Simulation summary

According to DFT-LDA, ZrO2:Er (Pca2₁, 6.25% cation-site substitution, 1.56% of O sites vacant for charge balance) ((001) epitaxial film, biaxial strain of -2%, alloy modelled by one Zr30Er2O63 SQS, spatially uniform switching via a tetragonal structure) (remark: not checked against measurements) has a polarization switching barrier of 23.4 meV per formula unit, an energy of the polarization-reversed state with respect to the starting state, for a fixed dopant arrangement of 12.9 meV per formula unit and a P_sp (half the switching charge along c) of 54.4 μC cm⁻².

At the DFT-LDA level, Hf0.5Zr0.5O2:Lu (Pca2₁, 6.25% cation-site substitution, 1.56% of O sites vacant for charge balance) ((111) epitaxial film, biaxial strain of -2%, alloy modelled by one Hf15Zr15Lu2O63 SQS, spatially uniform switching by oxygen transit through the metal planes, via Pbcm) (remark: not checked against measurements) shows a polarization switching barrier of 132.2 meV per formula unit, an energy of the polarization-reversed state with respect to the starting state, for a fixed dopant arrangement of 9.2 meV per formula unit and a P_sp (half the switching charge along c) of 65.6 μC cm⁻².

At the r²SCAN level, HfO2 (polar orthorhombic, No. 29) doped with Y and W on 6.25% and 3.12% of the cation sites respectively (cell relaxed to zero stress, single Hf29Y2WO64 SQS, lowest-energy polarization inversion path found with no imposed uniformity, 32 f.u.) (remark: not checked against measurements) shows a polarization switching barrier of 49.2 meV per formula unit.

According to GGA-PBEsol, polar orthorhombic (Pca21) Hf0.5Zr0.5O2 with Y on 6.25% of the cation sites and Ta on 6.25% of the cation sites ((001) film at +2% biaxial strain, one quasi-random Hf14Zr14Y2Ta2O64 cell, uniform polarization reversal with the polar and spacer layers swapping roles) (remark: not checked against measurements) has a polarization switching barrier of 11.5 meV per formula unit, an energy of the polarization-reversed state with respect to the starting state, for a fixed dopant arrangement of -2.5 meV per formula unit and a P_sp (half the switching charge along c) of 45.9 μC cm⁻².

At the GGA-PBEsol level, Hf0.5Zr0.5O2 (polar orthorhombic, No. 29) doped with Ga and P on 3.12% and 3.12% of the cation sites respectively (zero stress, single Hf15Zr15GaPO64 SQS, homogeneous polarization switching via Pbcm, O ions crossing the cation planes) (remark: not checked against measurements) shows a polarization switching barrier of 151.8 meV per formula unit, an energy of the polarization-reversed state with respect to the starting state, for a fixed dopant arrangement of 2.3 meV per formula unit and a P_sp (half the switching charge along c) of 76.5 μC cm⁻².

At the r²SCAN+rVV10 level, HfO2:La (Pca2₁, 6.25% cation-site substitution, 1.56% of O sites vacant for charge balance) ((001) film, +3% biaxial strain, one Hf30La2O63 SQS, lowest-barrier unconstrained switching path found, 32 f.u.) (remark: not checked against measurements) shows a polarization switching barrier of 46.7 meV per formula unit.

At the DFT-LDA level, polar orthorhombic (Pca21) ZrO2 with Gd on 12.5% of the cation sites and F on 6.25% of the anion sites (stress-free, one SQS (Zr28Gd4O60F4), homogeneous switching, polar layers become spacers and spacers become polar) (remark: not checked against measurements) shows a polarization switching barrier of 80.1 meV per formula unit, an energy of the polarization-reversed state with respect to the starting state, for a fixed dopant arrangement of 68.7 meV per formula unit and a P_sp (half the switching charge along c) of 50.6 μC cm⁻².

At the GGA-PBEsol level, polar orthorhombic (Pca21) ZrO2 with V on 12.5% of the cation sites and N on 6.25% of the anion sites (stress-free, single Zr28V4O60N4 special quasirandom structure, collective polarization reversal through the nonpolar tetragonal intermediate) (remark: not checked against measurements; the polar phase is strongly distorted; a more distorted form of the stress-free polar phase is lower) shows a polarization switching barrier of 55.7 meV per formula unit, an energy of the polarization-reversed state with respect to the starting state, for a fixed dopant arrangement of 32.7 meV per formula unit and a P_sp (half the switching charge along c) of 38.6 μC cm⁻².

According to DFT-LDA, HfO2 (polar orthorhombic, No. 29) doped with Y and V on 3.12% and 3.12% of the cation sites respectively (stress-free, single Hf30YVO64 special quasirandom structure, collective polarization reversal through the nonpolar tetragonal intermediate) (remark: not checked against measurements; the tetragonal structure is distorted) has a polarization switching barrier of 55.1 meV per formula unit, an energy of the polarization-reversed state with respect to the starting state, for a fixed dopant arrangement of -3.9 meV per formula unit and a P_sp (half the switching charge along c) of 54.0 μC cm⁻².

At the GGA-PBEsol level, Mg-substituted polar orthorhombic ZrO2 with Mg on 3.12% of cation sites, having compensating vacancies on 1.56% and uncompensated vacancies on 3.12% of its O sites (stress-free, one SQS (Zr31MgO61), homogeneous switching, polar layers become spacers and spacers become polar) (remark: not checked against measurements) shows a polarization switching barrier of 37.5 meV per formula unit, an energy of the polarization-reversed state with respect to the starting state, for a fixed dopant arrangement of 28.5 meV per formula unit and a P_sp (half the switching charge along c) of 48.1 μC cm⁻².

According to r²SCAN+rVV10, HfO2:Sc (Pca2₁, 12.5% cation-site substitution, 3.12% of O sites vacant for charge balance) ((111) epitaxial film, biaxial strain of +2%, alloy modelled by one Hf28Sc4O62 SQS, spatially uniform switching via a tetragonal structure) (remark: not checked against measurements; the tetragonal structure is distorted) has a polarization switching barrier of 41.1 meV per formula unit, an energy of the polarization-reversed state with respect to the starting state, for a fixed dopant arrangement of 15.2 meV per formula unit, a P_sp (half the switching charge along c) of 41.8 μC cm⁻² and a projection of the spontaneous electric polarisation onto the film normal of 23.7 μC cm⁻².

At the HSE06 on r²SCAN+rVV10 geometries level, wurtzite-type ZnO with cadmium substituted on 25% of the cation sites ((0001)-oriented film at -2% epitaxial strain, biaxial, one Zn36Cd12O48 special quasirandom structure, uniform switching through the hexagonal layered (h-BN-type) phase) (remark: not checked against measurements) shows a polarization switching barrier of 364.6 meV per formula unit.

At the GGA-PBEsol level, Hf0.5Zr0.5O2:Tm (Pca2₁, 6.25% cation-site substitution, 1.56% of O sites vacant for charge balance) (zero stress, single Hf15Zr15Tm2O63 SQS, homogeneous polarization switching via Pbcm, O ions crossing the cation planes) (remark: not checked against measurements) shows a polarization switching barrier of 150.6 meV per formula unit, an energy of the polarization-reversed state with respect to the starting state, for a fixed dopant arrangement of 3.1 meV per formula unit and a P_sp (half the switching charge along c) of 66.3 μC cm⁻².

At the r²SCAN+rVV10 level, Hf0.5Zr0.5O2 (polar orthorhombic, No. 29) doped with Ba and Nb on 6.25% and 12.5% of the cation sites respectively (stress-free, one SQS (Hf13Zr13Nb4Ba2O64), homogeneous switching, polar layers become spacers and spacers become polar) (remark: not checked against measurements; another path to the same state is lower) shows a polarization switching barrier of 66.2 meV per formula unit.

At the r²SCAN+rVV10 level, Li/Ti co-substituted wurtzite GaN with cation-site fractions of 12.5% Li and 25% Ti (cell relaxed to zero stress, single Ga30Ti12Li6N48 SQS, lowest-energy polarization inversion path found with no imposed uniformity, 48 f.u.) (remark: not checked against measurements) shows a polarization switching barrier of 65.1 meV per formula unit.

At the DFT-LDA level, polar orthorhombic (Pca21) Hf0.5Zr0.5O2 with Be on 3.12% of the cation sites and compensating vacancies on 1.56% of the O sites ((111) film at -2% biaxial strain, one quasi-random Zr16Hf15BeO63 cell, lowest unconstrained path found for polarization reversal in 32 formula units) (remark: not checked against measurements) shows a polarization switching barrier of 20.3 meV per formula unit.

At the HSE06 on r²SCAN+rVV10 geometries level, Be/Ti co-substituted wurtzite AlN with cation-site fractions of 4.17% Be and 4.17% Ti (zero pressure, single Al44Be2Ti2N48 SQS realization, uniform (no nucleation or domain walls) switching through the layered hexagonal structure) (remark: not checked against measurements) shows a polarization switching barrier of 194.2 meV per formula unit.

At the DFT-LDA level, Hf0.5Zr0.5O2 in the polar orthorhombic Pca2_1 phase ((011) epitaxial film, biaxial strain of 0%, alloy modelled by one Hf16Zr16O64 SQS, spatially uniform switching where the spacer layers turn polar and the polar layers turn into spacers) (remark: not checked against measurements) shows a polarization switching barrier of 60.0 meV per formula unit and a P_sp (half the switching charge along c) of 56.6 μC cm⁻².

At the r²SCAN+rVV10 level, w-Al0.75Sc0.25N with 6.25% Hf and 2.08% compensating vacancies on the cation sublattice ((0001) film, -2% biaxial strain, one Al32Sc12Hf3N48 SQS, lowest-barrier unconstrained switching path found, 48 f.u.) (remark: not checked against measurements) shows a polarization switching barrier of 70.9 meV per formula unit.

At the DFT-LDA level, Mg/Zr co-substituted wurtzite AlN with cation-site fractions of 8.33% Mg and 8.33% Zr ((0001) film, -1% biaxial strain, one Al40Mg4Zr4N48 SQS, lowest-barrier unconstrained switching path found, 48 f.u.) (remark: not checked against measurements) shows a polarization switching barrier of 85.2 meV per formula unit.

According to r²SCAN+rVV10, the polar Pca2₁ phase of HfO2 with 6.25 cat.% Sn ((001) epitaxial film, biaxial strain of +2%, alloy modelled by one Hf30Sn2O64 SQS, spatially uniform switching where the spacer layers turn polar and the polar layers turn into spacers) (remark: not checked against measurements; the path passes a structure below both polar states) has a polarization switching barrier of 11.7 meV per formula unit.

According to HSE06 on r²SCAN+rVV10 geometries, Pca2₁ ZrO2 with an uncompensated oxygen-vacancy concentration of 3.12% of the O sublattice ((111) film at -2% biaxial strain, Zr32O62 cell, lowest unconstrained path found for polarization reversal in 32 formula units) (remark: not checked against measurements; the path passes a structure below both polar states; a path that begins at a vacancy wasn't tried) has a polarization switching barrier of 26.2 meV per formula unit.

According to r²SCAN+rVV10, HfO2:Ca (Pca2₁, 6.25% cation-site substitution, 3.12% of O sites vacant for charge balance) ((001) epitaxial film, biaxial strain of -2%, alloy modelled by one Hf30Ca2O62 SQS, spatially uniform switching via a tetragonal structure) (remark: not checked against measurements) has a polarization switching barrier of 61.1 meV per formula unit, an energy of the polarization-reversed state with respect to the starting state, for a fixed dopant arrangement of 51.7 meV per formula unit and a P_sp (half the switching charge along c) of 47.3 μC cm⁻².

At the r²SCAN+rVV10 level, polar orthorhombic (Pca21) Hf0.75Zr0.25O2 with Gd on 12.5% of the cation sites and compensating vacancies on 3.12% of the O sites (stress-free, one quasi-random Hf21Zr7Gd4O62 cell, lowest unconstrained path found for polarization reversal in 32 formula units) (remark: not checked against measurements; its saddle is one of uniform reversal) shows a polarization switching barrier of 37.3 meV per formula unit.